Computed values

(0001)-oriented YF₃ surface in P-3c1, 10.4 Å thick layer / PBEsol / surface energy 0.52 J/m2
(110)-oriented LaYGa₂ surface in P4/mmm, 20.5 Å thick layer / optB88-vdW (remark: doubtful: it includes the strain energy of another functional's geometry) / surface energy 1.06 J/m2
(110)-oriented Sc₃VRu₄ surface in P4/mmm, 6.6 Å thick layer / r2SCAN / surface energy 2.24 J/m2
(100)-oriented BaAuIn₂Si surface in I4mm, 9.2 Å thick layer / r²SCAN+SOC (remark: doubtful: it includes the strain energy of another functional's geometry) / surface energy 0.71 J/m2
(100)-oriented ScZrSi surface in P4/nmm, 12.0 Å thick layer / r²SCAN+rVV10 / surface energy 1.81 J/m2
(10-10)-oriented Mg₂RhAl₃ surface in P6₃/mmc, 13.6 Å thick layer / vdW-DF-cx (remark: doubtful: it includes the strain energy of another functional's geometry) / surface energy 1.13 J/m2
HfZrMoZn in P4mm, (110) surface, 11.9 Å film / r2SCAN / surface energy 2.01 J/m2
NiAuIn4 in P4/mmm, (101) surface, 14.6 Å film / AM05 (remark: doubtful: it includes the strain energy of another functional's geometry) / surface energy 0.84 J/m2